[DFT-PBE] CuAg2TeS3I (space group Cm): mean first-shell distance at the I site = 2.736 angstrom
[rev-vdW-DF2] Cd2Si2As3I3 (space group Cm): mean first-shell distance at the I site = 2.941 angstrom